Calculated properties

The (110) face of tetragonal Ti5Si4 (space group #92) was studied in DFT (r2SCAN), where its r2SCAN E_ads(H2, molecular) equals -0.35 eV.
Within hybrid DFT (HSE06), monoclinic LiAlSiTe2Se2 (space group #5) is found to have a computed band-gap energy of 2.72 eV.
tetragonal LiCa6Co(SeO3)8 (space group #82) (gap: HSE06, wavelength: 589, thickness: 500) was studied in r2SCAN+U, where its computed E_P at the smallest direct gap equals 0.01 eV.
cubic sodium tantalate (space group #221) was studied in DFT (r2SCAN), where its modulus of rigidity equals 122 GPa and its Young's modulus equals 307 GPa.
monoclinic antimony selenobromide (space group #11) was studied in r2SCAN+D4, where its computed minimum vertical gap between the valence and conduction bands equals 1.23 eV.
Within HSE06, as a correction to r2SCAN, the (010) face of monoclinic Ca2DyTaO6 (space group #7) (against: GaAs) (remark: 4f levels left out) is found to have a HSE06 ionisation potential (IP) of 7.18 eV and an electron affinity (EA) from the HSE06 hybrid functional of 1.06 eV.
Within DFT (r2SCAN), monoclinic AuHf8C4PBr7 (space group #8) is found to have a magnetic moment of 0.00 μB per atom.
Within r2SCAN+rVV10, Cs5Y6CuSe12 (space group P321) is found to have a B_0 of 30 GPa.
orthorhombic NiIn3 (space group #63) was studied in DFT (r2SCAN), where its E_form equals -0.08 eV atom⁻¹.
tetragonal Sc5Ni2Sn (space group #140) was studied in DFT (r2SCAN), where its modulus of rigidity equals 12 GPa and its Young's modulus equals 34 GPa.
LiMgCd3Zn3InS9 (space group Pm) was studied in r2SCAN+rVV10, where its B_0 equals 45 GPa.
Within DFT (r2SCAN), monoclinic K3SbO4 (space group #13) is found to have a computed band-gap energy of 2.68 eV.